## orthorhombic NbRuP (space group Pnma, orthorhombic), r2SCAN-relaxed structure, b < a < c
r²SCAN+SOC + Boltzmann transport with a constant relaxation time results
remark: the same calculation in r2SCAN missed its lab check on Hall coefficients for a constant mean free path; so anisotropic that a polycrystal's value can lie far from the mean
ordinary low-field Hall coefficient R_H for B ∥ a at 295 K (negative for electrons): 1.54 ×10⁻¹⁰ m³/C
ordinary low-field Hall coefficient R_H for B ∥ b at 295 K (negative for electrons): -12.0 ×10⁻¹⁰ m³/C
ordinary Hall coefficient R_0 in the low-field limit (T = 295 K, H ∥ c, negative for electrons): -13.1 ×10⁻¹⁰ m³/C
low-field ordinary Hall constant at 295 K, averaged over field directions (positive if hole-like): -7.84 ×10⁻¹⁰ m³/C

## NiSbS (space group P213), r2SCAN structure
HSE06 + Boltzmann transport with a constant relaxation time results
remark: the same calculation in r2SCAN missed its lab check on Hall coefficients for a constant mean free path; the mean Hall coefficient's sign depends on the scattering that is assumed; may not be converged
ordinary low-field Hall coefficient R_H at 295 K (negative for electrons): -9.74 ×10⁻¹⁰ m³/C

## tetragonal SrPd2Si2 (space group I4/mmm, tetragonal), geometry optimized at the r²SCAN level
PBEsol + Boltzmann transport with a constant mean free path results
remark: the same calculation in r2SCAN missed its lab check; a component's sign depends on the scattering that is assumed
ordinary low-field Hall coefficient R_H for B ∥ a at 295 K (negative for electrons): 0.177 ×10⁻¹⁰ m³/C
ordinary Hall coefficient R_0 in the low-field limit (T = 295 K, H ∥ c, negative for electrons): 0.727 ×10⁻¹⁰ m³/C
low-field ordinary Hall constant at 295 K, averaged over field directions (positive if hole-like): 0.360 ×10⁻¹⁰ m³/C

## 1H-CaAlSi (space group P-6m2)
r²SCAN + Boltzmann transport with electron-phonon scattering results
remark: this method missed its lab check on Hall coefficients for a constant mean free path; the phonons aren't converged
ordinary low-field Hall coefficient R_H for B ∥ a at 295 K (negative for electrons): 0.354 ×10⁻¹⁰ m³/C
ordinary Hall coefficient R_0 in the low-field limit (T = 295 K, H ∥ c, negative for electrons): -2.43 ×10⁻¹⁰ m³/C
low-field ordinary Hall constant at 295 K, averaged over field directions (positive if hole-like): -0.574 ×10⁻¹⁰ m³/C
μ_Hall (295 K, e-ph scattering only, from direction-averaged quantities): 1.2 cm² V⁻¹ s⁻¹

## rhombohedral YNi12B6 (space group R-3m, rhombohedral), geometry optimized at the r²SCAN level
HSE06 + Boltzmann transport with a constant relaxation time results
remark: the same calculation in r2SCAN missed its lab check on Hall coefficients for a constant mean free path
ordinary low-field Hall coefficient R_H for B ∥ a at 295 K (negative for electrons): -0.184 ×10⁻¹⁰ m³/C
ordinary Hall coefficient R_0 in the low-field limit (T = 295 K, H ∥ c, negative for electrons): 0.735 ×10⁻¹⁰ m³/C
low-field ordinary Hall constant at 295 K, averaged over field directions (positive if hole-like): 0.122 ×10⁻¹⁰ m³/C

## tetragonal Rh3P2 (space group P-4m2, tetragonal), geometry optimized at the r²SCAN level
r²SCAN+SOC + Boltzmann transport with a constant mean free path results
remark: the same calculation in r2SCAN missed its lab check; the lattice has imaginary phonons at 295 K in one or more functionals
ordinary low-field Hall coefficient R_H for B ∥ a at 295 K (negative for electrons): 1.24 ×10⁻¹⁰ m³/C
ordinary Hall coefficient R_0 in the low-field limit (T = 295 K, H ∥ c, negative for electrons): -0.339 ×10⁻¹⁰ m³/C
low-field ordinary Hall constant at 295 K, averaged over field directions (positive if hole-like): 0.712 ×10⁻¹⁰ m³/C

## orthorhombic Rh4Pb5 (space group Fmmm, orthorhombic), r2SCAN-relaxed structure, a < b < c
PBEsol + Boltzmann transport with a constant mean free path results
remark: the same calculation in r2SCAN missed its lab check; a component's sign depends on the scattering that is assumed
ordinary low-field Hall coefficient R_H for B ∥ a at 295 K (negative for electrons): 4.36 ×10⁻¹⁰ m³/C
ordinary low-field Hall coefficient R_H for B ∥ b at 295 K (negative for electrons): 1.09 ×10⁻¹⁰ m³/C
ordinary Hall coefficient R_0 in the low-field limit (T = 295 K, H ∥ c, negative for electrons): 5.57 ×10⁻¹⁰ m³/C
low-field ordinary Hall constant at 295 K, averaged over field directions (positive if hole-like): 3.67 ×10⁻¹⁰ m³/C

## Mg2Ir5BeB2 (space group P4/mbm), r2SCAN structure
LAK + Boltzmann transport with a constant mean free path results
remark: the same calculation in r2SCAN missed its lab check; may not be converged; so anisotropic that a polycrystal's value can lie far from the mean
ordinary low-field Hall coefficient R_H for B ∥ a at 295 K (negative for electrons): 2.84 ×10⁻¹⁰ m³/C
ordinary Hall coefficient R_0 in the low-field limit (T = 295 K, H ∥ c, negative for electrons): -0.282 ×10⁻¹⁰ m³/C
low-field ordinary Hall constant at 295 K, averaged over field directions (positive if hole-like): 1.80 ×10⁻¹⁰ m³/C

## trigonal Cu3P (space group P-3m1, trigonal), geometry optimized at the r²SCAN level
r²SCAN + Boltzmann transport with a constant relaxation time results
remark: this method missed its lab check on Hall coefficients for a constant mean free path; the lattice has imaginary phonons at 295 K in one or more functionals; a component's sign depends on the scattering that is assumed
ordinary low-field Hall coefficient R_H for B ∥ a at 295 K (negative for electrons): -0.531 ×10⁻¹⁰ m³/C
ordinary Hall coefficient R_0 in the low-field limit (T = 295 K, H ∥ c, negative for electrons): 1.37 ×10⁻¹⁰ m³/C
low-field ordinary Hall constant at 295 K, averaged over field directions (positive if hole-like): 0.101 ×10⁻¹⁰ m³/C

## orthorhombic Sr2Pd3P3 (space group Immm, orthorhombic), r2SCAN-relaxed structure, a < b < c
PBEsol + Boltzmann transport with a constant mean free path results
remark: the same calculation in r2SCAN missed its lab check; a component's sign depends on the scattering that is assumed; so anisotropic that a polycrystal's value can lie far from the mean
ordinary low-field Hall coefficient R_H for B ∥ a at 295 K (negative for electrons): 6.42 ×10⁻¹⁰ m³/C
ordinary low-field Hall coefficient R_H for B ∥ b at 295 K (negative for electrons): 9.52 ×10⁻¹⁰ m³/C
ordinary Hall coefficient R_0 in the low-field limit (T = 295 K, H ∥ c, negative for electrons): 0.765 ×10⁻¹⁰ m³/C
low-field ordinary Hall constant at 295 K, averaged over field directions (positive if hole-like): 5.57 ×10⁻¹⁰ m³/C

## Cu3Au-type Ni3Sn
PBEsol + Boltzmann transport with electron-phonon scattering results
remark: the same calculation in r2SCAN missed its lab check on Hall coefficients for a constant mean free path
ordinary low-field Hall coefficient R_H at 295 K (negative for electrons): -22.6 ×10⁻¹⁰ m³/C
Hall mobility limited by electron-phonon scattering at T = 295 K: 69 cm² V⁻¹ s⁻¹

## BaPd2As2 (space group I4/mmm), r2SCAN structure
r²SCAN + Boltzmann transport with a constant mean free path results
remark: this method missed its lab check; a component's sign depends on the scattering that is assumed; the bands' parts of the mean Hall coefficient nearly cancel, so unequal scattering could change even its sign; so anisotropic that a polycrystal's value can lie far from the mean
ordinary low-field Hall coefficient R_H for B ∥ a at 295 K (negative for electrons): -0.827 ×10⁻¹⁰ m³/C
ordinary Hall coefficient R_0 in the low-field limit (T = 295 K, H ∥ c, negative for electrons): 1.73 ×10⁻¹⁰ m³/C
low-field ordinary Hall constant at 295 K, averaged over field directions (positive if hole-like): 0.026 ×10⁻¹⁰ m³/C